First-principles data

compound	system	theory	remark	result
amorphous HfO2 with 6.7 OH per nm²	tetrakis(dimethylamido)hafnium adsorbed on a full inhibitor layer of methanethiol (bound by MeSH + OH* → CH3S* + H2O; 3.3 per nm²), 1.19 nm² cell	transition-state theory on ωB97M-V//r²SCAN+rVV10	not checked against measurements; one patch of a glass that a learned potential made; with estimated vibrations	log10 of the first-order rate constant for molecular desorption in s⁻¹ at 150 °C 11.6
α-cristobalite SiO2(101) surface with 4.9 Si-H groups per nm²	aniline adsorbed, slab cell with a surface area of 1.63 nm²	transition-state theory on HSE06-D3(BJ)//r²SCAN+rVV10	not checked against measurements	log10 of the first-order rate constant for molecular desorption in s⁻¹ at 150 °C 11.3; log10 of the first-order rate constant for molecular desorption in s⁻¹ at 250 °C 12.3; log10 of the first-order rate constant for molecular desorption in s⁻¹ at 350 °C 13.0
amorphous Al2O3 surface with an OH density of 7.2 nm⁻²	tricarbonyl(trimethylenemethane)ruthenium adsorbed on a full inhibitor layer of bis(dimethylamino)dimethylsilane (bound by SiMe2(NMe2)2 + H* → SiC4H12N* + C2H7N; 1.8 per nm²), slab cell with a surface area of 1.11 nm²	transition-state theory on HSE06-D3(BJ)//r²SCAN+rVV10	not checked against measurements; one patch of a glass that a learned potential made; the slab has a lower form; with estimated vibrations	log10 of the first-order rate constant for molecular desorption in s⁻¹ at 150 °C 12.1
NH2/NH-terminated amorphous Si3N4 (4.3 NH2/nm², 4.3 NH/nm²)	MoCl5 adsorbed on a full inhibitor layer of pivalic acid (bound by tBuCOOH + NH2* → C5H9O2* + NH3; 3.4 per nm²), slab cell with a surface area of 1.16 nm²	transition-state theory on optB88-vdW//r²SCAN+rVV10	not checked against measurements; one patch of a glass that a learned potential made; the slab has a lower form; with estimated vibrations	log10 of the first-order rate constant for molecular desorption in s⁻¹ at 250 °C 11.2; log10 of the first-order rate constant for molecular desorption in s⁻¹ at 400 °C 12.4; log10 of the first-order rate constant for molecular desorption in s⁻¹ at 550 °C 13.2
clean Cu(111) surface	tetrakis(dimethylamido)hafnium adsorbed on a full inhibitor layer of ethanol (bound by EtOH → C2H5O* + ½ H2; 4.7 per nm²), less one molecule per cell,, slab cell with a surface area of 1.48 nm²	transition-state theory on r²SCAN+rVV10	not checked against measurements; the inhibitors move aside, over an unknown barrier; with estimated vibrations	log10 of the first-order rate constant for molecular desorption in s⁻¹ at 150 °C 11.8
clean Co(0001) surface	bis(ethylcyclopentadienyl)ruthenium adsorbed on a full inhibitor layer of butanethiol (bound by BuSH → C4H9S* + ½ H2; 6.1 per nm²), less one molecule per cell,, slab cell with a surface area of 1.47 nm²	transition-state theory on r²SCAN+rVV10	not checked against measurements; with estimated vibrations	log10 of the first-order rate constant for molecular desorption in s⁻¹ at 150 °C 12.6
clean Mo(110) surface	tetrakis(dimethylamido)hafnium adsorbed on a full inhibitor layer of ethanol (bound by EtOH → C2H5O* + ½ H2; 5.9 per nm²), less one molecule per cell,, slab cell with a surface area of 1.54 nm²	transition-state theory on optB88-vdW//r²SCAN+rVV10	not checked against measurements; the reference layer relaxed to a lower form; with estimated vibrations	log10 of the first-order rate constant for molecular desorption in s⁻¹ at 150 °C 10.4; log10 of the first-order rate constant for molecular desorption in s⁻¹ at 250 °C 12.0
clean Ru(0001) surface	methoxo(methyl)bis(methylcyclopentadienyl)hafnium adsorbed on a full inhibitor layer of 3-hexyne (bound by hexyne → C6H9* + ½ H2; 3.2 per nm²), less one molecule per cell,, slab cell with a surface area of 1.57 nm²	transition-state theory on r²SCAN+rVV10	not checked against measurements; with estimated vibrations	log10 of the first-order rate constant for molecular desorption in s⁻¹ at 150 °C 11.8
clean TiN(100) surface	tricarbonyl(2,3-dimethylbutadiene)ruthenium adsorbed on a full inhibitor layer of butanethiol (bound by BuSH → C4H9S* + ½ H2; 5.6 per nm²), less one molecule per cell,, slab cell with a surface area of 1.78 nm²	transition-state theory on optB88-vdW//r²SCAN+rVV10	not checked against measurements; its electronic state is in doubt; the reference layer relaxed to a lower form; with estimated vibrations	log10 of the first-order rate constant for molecular desorption in s⁻¹ at 150 °C 12.1
AlN(0001), with NH2 on three in four of the top Al atoms and NH3 on the rest	tricarbonyl(2,3-dimethylbutadiene)ruthenium adsorbed, 1.00 nm² cell	transition-state theory on rev-vdW-DF2//r²SCAN+rVV10	not checked against measurements; the polar slab has an unscreened field	log10 of the first-order rate constant for molecular desorption in s⁻¹ at 150 °C 12.5
clean W(110) surface	Mo(CO)6 adsorbed on a full inhibitor layer of butylphosphonic acid (bound by BuPO3H2 → PC4H10O3* + ½ H2; 5.4 per nm²), less one molecule per cell,, slab cell with a surface area of 1.48 nm²	transition-state theory on rev-vdW-DF2//r²SCAN+rVV10	not checked against measurements; the reference layer relaxed to a lower form; with estimated vibrations	log10 of the first-order rate constant for molecular desorption in s⁻¹ at 150 °C 12.5
H-terminated Si0.5Ge0.5(100)-(2×1) (one H per dimer atom)	(dimethylamino)trimethylsilane adsorbed, slab cell with a surface area of 1.22 nm²	transition-state theory on ωB97M-V//r²SCAN+rVV10	not checked against measurements; one random arrangement of the alloy	log10 of the first-order rate constant for molecular desorption in s⁻¹ at 150 °C 11.7; log10 of the first-order rate constant for molecular desorption in s⁻¹ at 250 °C 12.7
Cu2O(100) with 5.6 bridging OH per nm² (a model of copper's native oxide)	HfCl4 adsorbed on a full inhibitor layer of butanethiol (bound by BuSH + OH* → C4H9S* + H2O; 5.6 per nm²), less one molecule per cell,, 1.43 nm² cell	transition-state theory on optB88-vdW//r²SCAN+rVV10	not checked against measurements; with estimated vibrations	log10 of the first-order rate constant for molecular desorption in s⁻¹ at 150 °C 11.2; log10 of the first-order rate constant for molecular desorption in s⁻¹ at 250 °C 12.3; log10 of the first-order rate constant for molecular desorption in s⁻¹ at 350 °C 12.9
amorphous Ta2O5 surface with an OH density of 4.7 nm⁻²	H2 adsorbed on a full inhibitor layer of bis(dimethylamino)dimethylsilane (bound by SiMe2(NMe2)2 + H* → SiC4H12N* + C2H7N; 3.1 per nm²), slab cell with a surface area of 1.27 nm²	transition-state theory on optB88-vdW//r²SCAN+rVV10	r2SCAN+rVV10 missed its lab check on layers' densities and losses; one patch of a glass that a learned potential made; the slab has a lower form	log10 of the first-order rate constant for molecular desorption in s⁻¹ at 150 °C 11.7; log10 of the first-order rate constant for molecular desorption in s⁻¹ at 250 °C 11.7; log10 of the first-order rate constant for molecular desorption in s⁻¹ at 350 °C 11.6; log10 of the first-order rate constant for molecular desorption in s⁻¹ at 450 °C 11.5
amorphous TiO2 surface with an OH density of 4.1 nm⁻²	MoF6 adsorbed, slab cell with a surface area of 1.46 nm²	transition-state theory on rev-vdW-DF2//r²SCAN+rVV10	not checked against measurements; one patch of a glass that a learned potential made	log10 of the first-order rate constant for molecular desorption in s⁻¹ at 150 °C 12.3
Si(100) (2×1) reconstructed surface with every dimer atom capped by one H	H2 adsorbed, slab cell with a surface area of 1.18 nm²	transition-state theory on HSE06-D3(BJ)//r²SCAN+rVV10	not checked against measurements	log10 of the first-order rate constant for molecular desorption in s⁻¹ at 150 °C 12.5; log10 of the first-order rate constant for molecular desorption in s⁻¹ at 250 °C 12.5; log10 of the first-order rate constant for molecular desorption in s⁻¹ at 350 °C 12.4; log10 of the first-order rate constant for molecular desorption in s⁻¹ at 450 °C 12.4